Computed values

Within HSE06, In6PSb4As in C2 (remark: doubtful: it includes the strain energy of another functional's geometry) is found to have a mixing energy relative to In6PAs5 and In6PSb5 in the C222 structure of 4.105 meV/atom.